First-principles data

We ran RPBE-D3//r²SCAN+rVV10 on Ti(OMe)4 adsorbed on hydroxylated α-Al2O3(0001), with 15.3 bridging OH per nm² (adsorbed as the whole molecule, 0.73 per square nanometre) (remark: not checked against measurements; counts from the monomer, though the vapour can be largely dimers) and found that its electronic adsorption energy ΔE_ads, exothermic negative is -1.31 eV.